Calculated properties

Within r²SCAN, a Zn atom (bonded to 4 O; 3.41 Å from the defect) at interstitial H (charge -1; as H on metal; nearest metals Ga at 1.6 Å, Zn at 2.0 Å, Ga at 2.7 Å, Ga at 2.8 Å and Zn at 3.0 Å) in InGaZnO4 quenched into the amorphous state at 3 K ps⁻¹ (remark: such values missed their lab check; a learned potential made the glass; usually not the lowest form at this charge; the sign means little, as η is near 1) is found to have a quadrupole coupling C_Q of ⁶⁷Zn of -32.3 MHz and a field-gradient asymmetry η of 0.93.